We ran LDA on monoclinic SSe2 [C2] and found that its conduction-band effective mass is 0.13 m_e. When a two-dimensional (2D) nanosheet of rhombohedral Sb2Te3 [R-3m] (2 layers) is calculated with r2SCAN+D3(BJ), the conduction-band effective mass is 0.10 m_e. We ran PBE on monoclinic AgCs5S2Se [Cm] and found that its conduction-band effective mass is 0.35 m_e. When monoclinic ordered Ge0.5Sn2.5N4 [Pm] is calculated with GLLB-SC, the conduction-band effective mass is 0.15 m_e. When trigonal MgNb2O9PbSr2 [P-3m1] is calculated with r2SCAN+rVV10 (remark: doubtful), the conduction-band effective mass is 0.76 m_e. When monoclinic ordered InAl0.5Ga0.5O3 [Cm] is calculated with PBEsol, the conduction-band effective mass is 0.24 m_e. When cubic ordered K0.5Na0.5ZnF3 [Fm-3m] is calculated with SCAN, the conduction-band effective mass is 0.47 m_e. When a two-dimensional (2D) nanosheet of monoclinic ordered Sn0.375Ge0.625S0.375Se0.625 [Pm] (2 layers) is calculated with LDA, the conduction-band effective mass is 0.24 m_e. We ran LDA on cubic YF3 (yttrium fluoride) [Pm-3m] and found that its conduction-band effective mass is 0.87 m_e. When monoclinic NaO2Sb [C2/c] is calculated with PBEsol, the conduction-band effective mass is 0.40 m_e. When monoclinic ordered Zr0.5Ti0.5SnS4 [P2] is calculated with PBE+D3(BJ) (remark: doubtful: the gap is so narrow that the bands may be inverted), the conduction-band effective mass is 0.69 m_e. When Zn4Cd4S4Se3Te [Pm] is calculated with PBE, the conduction-band effective mass is 0.09 m_e.